Computed values

Pd2Au5Zn [Pbam] | PET-OMat-S (machine-learned potential) | energy of formation -0.20 eV per atom
Y2HfP3 [I4/mmm] | HSE06 hybrid DFT | density of states within about 0.2 eV of the Fermi level 0.206 states/eV per atom